Calculated properties

BaF2(111), reaction Ba* + F* + CH3OH(g) → Ba(OCH3)* + HF(g) at a top Ba atom (originally bonded to 7 F), 1.48 nm² cell
functional: rev-vdW-DF2//r2SCAN+rVV10
remark: not checked against measurements
ligand uptake energy (negative = exothermic): 0.86 eV

IrSi (space group Pnma, no. 62), copper atom occupying an iridium lattice site
functional: r2SCAN
remark: not checked against measurements
defect formation energy of dissolved Cu, chemical potentials fixed by bulk Cu and bulk Ir: 0.81 eV

monoclinic HfO2, selenium atom occupying an oxygen lattice site, charge +1, spin 1/2, on the O site with 3 Hf at a mean 2.08 Å, about C1 symmetry, nucleus: Hf with 6 O at 2.04 to 2.27 Å and 1 Se at 2.52 Å, 2.52 Å from the atom with the most spin
functional: PBEsol on HSE06 geometries
remark: this charge is never the stable one; the isotropic part lacks core polarization
isotropic component of the ¹⁷⁷Hf hyperfine tensor: 25.1 MHz
dipolar ¹⁷⁷Hf hyperfine coupling constant T (A∥ = a_iso + 2T): 5.03 MHz

wurtzite AlN, boron atom occupying an aluminum lattice site complexed with interstitial hydrogen, net spin 0 μB at charge +1 and 1 μB at charge 0
functional: HSE06
remark: one charge is never the lowest (negative U); such energies were too low in their lab check
vertical PL energy, conduction band electron captured by the defect at q = +1: 0.42 eV
vertical photoionization energy for electron emission from charge state 0: 2.47 eV
classical (Franck-Condon) emission energy for radiative hole capture at charge 0: 3.12 eV
vertical optical ionization energy, hole to the valence band, initial charge state +1: 5.17 eV

zinc-blende Si0.5Ge0.5, cobalt atom occupying a silicon lattice site, an ordered alloy, charge -2, spin 3/2, about Td symmetry, nucleus: Si with 4 Ge at 2.40 to 2.41 Å, 5.53 Å from the atom with the most spin, mean of 6 alike
functional: HSE06
remark: the isotropic part lacks core polarization
Si-29 contact hyperfine constant: -0.43 MHz
A_dip(²⁹Si) (A∥ = A_iso + 2A_dip): -0.09 MHz

β-Si3N4 (space group P63/m, no. 176), osmium atom occupying a silicon lattice site, charge -1, spin 1/2, about Cs symmetry, nucleus: N with 3 Si at 1.72 to 1.75 Å, 4.55 Å from the atom with the most spin, mean of 2 alike
functional: HSE06
spin-up minus spin-down p occupation in the atom's PAW sphere: 0.005 electrons

reaction Pt(MeCp)(CH3)2* → Pt(MeCp)(CH3)* + CH3* on Si-terminated PtSi(011) (axes b < a < c)
functional: harmonic transition-state theory on optB88-vdW//rev-vdW-DF2
remark: the same calculation in rev-vdW-DF2 missed its lab check on barriers
base-10 logarithm of the forward reaction rate constant in s⁻¹ at 200 °C: 6.1
base-10 logarithm of the forward reaction rate constant in s⁻¹ at 300 °C: 7.2
base-10 logarithm of the forward reaction rate constant in s⁻¹ at 400 °C: 8.0
log10(k_rev/s⁻¹) at 300 °C, per site at unit coverages: -3.7

amorphous In-Ga-Zn oxide (In:Ga:Zn = 1:1:2), O atom (bonded to 1 In and 3 Zn at 1.94 to 2.15 Å), defect-free, quenched sample 8
functional: r2SCAN
remark: such values missed their lab check; a learned potential made the glass
¹⁷O quadrupolar coupling constant C_Q: 3.10 MHz
EFG asymmetry parameter η: 0.17

ordered Ga0.875Al0.125As (space group F-43m, no. 216), interstitial manganese, an ordered alloy
functional: DD-RSH-CAM
remark: a lower state may be missing; spin-orbit coupling matters here, and is left out; less sure for a partly filled d or f shell; this method missed its lab check
(2+/+) defect level above the top of the valence band: 1.43 eV
(2+/+) defect level below the bottom of the conduction band: 0.27 eV

wurtzite GaN (space group P63mc, no. 186), iron atom occupying a gallium lattice site complexed with interstitial beryllium, charge +1, spin 2, about Cs symmetry, nucleus: Ga with 4 N at 1.92 to 1.96 Å, 3.15 Å from the atom with the most spin, mean of 2 alike
functional: HSE06
remark: the isotropic part lacks core polarization
isotropic hf interaction constant a of ⁶⁹Ga: 11.2 MHz
b(⁶⁹Ga) (axial hf term, A∥ = a + 2b): 1.14 MHz

α-cristobalite SiO2(101) slab bearing 4.9 single silanols (≡Si-OH) per square nanometer of surface, band of the bend of CH bonded to two C and Hf (the 4th highest in wavenumber of 4 such; 4 modes per cell) at the reacting site after the step O-H* + Hf(MeCp)2Me(OMe) → O-Hf(MeCp)2Me* + MeOH, 1.6 nm² cell
functional: r2SCAN+rVV10
remark: such values missed their lab check in r2SCAN+rVV10; the product may have lower forms
harmonic wavenumber of the lowest mode in the band: 801 1/cm
highest harmonic frequency in the band: 846 1/cm
harmonic vibrational frequency for an electric field normal to the surface: 818 1/cm
harmonic frequency for in-plane polarization: 810 1/cm

monoclinic ZrO2, fluorine atom occupying an oxygen lattice site complexed with a hafnium atom occupying a zirconium lattice site, charge 0, spin 1/2, on the O site with 3 Zr at a mean 2.09 Å, about C1 symmetry, nucleus: Zr with 7 O at 2.09 to 2.28 Å, 3.37 Å from the atom with the most spin
functional: PBEsol on HSE06 geometries
local spin population from Voronoi analysis: 0.112 electrons

gas-phase dissociative ionization e⁻ + Hf(OMe)4(OMe2) → Hf(OMe)3(OMe2) + OCH3⁺ (rearranged) + 2 e⁻
functional: ωB97M-V//ωB97X-D3(BJ)
remark: not checked against measurements
minimum energy thermochemically required for the reaction at 0 K: 12.32 eV

protolytic elimination of CH3CHCH2 from Rh(CH2CHCH2)3 + CH3CH2OH to form Rh(CH2CHCH2)2(CH3CH2O) in the gas phase
functional: PBE0-D3(BJ)//ωB97X-D3(BJ)
remark: the same calculation in ωB97M-V missed its lab check on transition metals' reaction enthalpies
Δ_rH(298 K): 64.5 kJ mol⁻¹

polar orthorhombic (Pca21) HfO2 with In on 6.25% of the cation sites and compensating vacancies on 1.56% of the O sites, (111) film at 0% biaxial strain, one quasi-random Hf30In2O63 cell, uniform polarization reversal with the polar and spacer layers swapping roles
functional: r2SCAN+rVV10
remark: another path to the same state is lower
V_TS per cation: 34.80 Å³
calculated E_g (at the transition state): 3.91 eV

NH2 adsorbed on the Ru(10-15) surface with 1.8 preadsorbed EtCp ligands per nm², 1.69 nm² cell
functional: rev-vdW-DF2
remark: this method missed its lab check on clean surfaces
energy of formation from NH3(g) and H2(g): -1.13 eV

TiO2 model cluster Ti(OH)3-OTi(OH)3 at the third transition state of its titanium–oxygen bond cleavage by H3PO4 in aqueous medium, 1 further explicit water, etchant at 1 mol/L, a path on which the metal first binds the new group; at this point: Ti-O forms
functional: B3LYP-D4/C-PCM
titanium–oxygen separation along the bond to the leaving group: 1.901 Å
absolute value of the imaginary frequency: 69 1/cm
bond-forming Ti–O distance: 2.845 Å
forming bond–leaving group bond angle: 80 degrees

α-Al2O3(0001) (hydroxylated, bridging OH: 15.3 nm⁻²), band of the O-H stretch of weakly hydrogen-bonded OH bonded to two Al (the higher in wavenumber of 2 such; one mode per cell) at the reacting site before the step O-SiMe3* + ZnEt2 → O-ZnEt* + SiMe3Et (earlier: SiMe3(NMe2) binds at O-H and loses NMe2 as HNMe2), 1.4 nm² cell
functional: r2SCAN+rVV10
remark: such values missed their lab check in r2SCAN+rVV10; rough for a hydrogen-bonded group
anharmonic wavenumber ν̃_anh (Morse approximation): 3699 1/cm

Si(100)-(2×1), with one H on each dimer atom, band of the C-H stretch of CH2 bonded to C and N (the highest in wavenumber of 4 such; one mode per cell) at the reacting site after the step Si-H* + Hf(NEt2)4 → Si-Hf(NEt2)3* + HNEt2, 1.2 nm² cell
functional: PBEsol
remark: the product may have lower forms
average bond length for the stretching mode: 1.105 Å

amorphous Al2O3 film on a β-Ga2O3(-201) substrate, O atom (bonded to 3 Al at 1.77 to 1.83 Å; 4.0 Å from the defect's centre; 3.0 Å into the amorphous Al2O3 from the interface) at an O vacancy (charge +2; 2.6 Å into the amorphous Al2O3 from the interface) in a stack
functional: HSE06 ΔSCF
remark: atoms' shifts narrowly missed their lab check; one small model of the interface; the glass has partly ordered; includes a wider rearrangement of the stack; includes this model's interface dipole
O 1s core-level binding-energy shift vs. the mean line in undefected β-Ga2O3: 1.56 eV

bilayer of BiTeBr (Br-Bi-Te from the bottom) on BiTeBr (Te-Bi-Br from the bottom) midway between AbC AcB and AbC BaC stacking, sites lettered from the bottom, anions in capitals
functional: r2SCAN+rVV10
remark: not checked against measurements
stacking energy with respect to AbC AcB: 18.77 meV per unit cell
spacing of the atomic planes bounding the van der Waals gap: 3.144 Å

gas-phase protolysis MoH(CH3O)Cp2 + CH3OH → Mo(CH3O)2Cp2 + H2
functional: ωB97M-V//ωB97X-D3(BJ)
remark: this method missed its lab check on activation energies
Δ‡H at 298 K (singlet PES, referenced to separated reactants): 197.1 kJ mol⁻¹

AlSb (space group F-43m), recoiling Sb atom, bonded to 4 Al, 144-atom cell at 0 K, kicked about 3° off [-1-1-1], 3° from pointing at a bonded neighbour, on a line that passes 0.1 Å from the Al atom 2.7 Å ahead, one trajectory after a recoil of 10.9 eV
functional: r2SCAN
remark: not checked against measurements
stored defect energy after relaxation: 4.63 eV

amorphous InGaZnO4 with 6.9 OH per nm², band of the symmetric C-H stretch of CH3 bonded to C (one mode per cell) at the reacting site after the step O-H* + ZnEt2 → O-ZnEt* + C2H6, 1.2 nm² cell
functional: PBEsol
remark: not checked against measurements; one small patch, and a learned potential made the glass; the product may have lower forms; rough, from few k-points
IR intensity per cell summed over both in-plane directions: 45 km/mol